SiI₂CH₃_ads → SiICH₃_ads + I_ads on silicon-terminated Mo₅Si₃(110)
functional: rev-vdW-DF2
Si-I bond length in the transition state (breaking bond): 2.76 Å
transition-state imaginary-mode wavenumber with immobile slab atoms, sign dropped: 9 1/cm
q_ads(TS), net Bader charge: -0.27 e
zero-point energy contribution to the forward activation barrier: -0.01 eV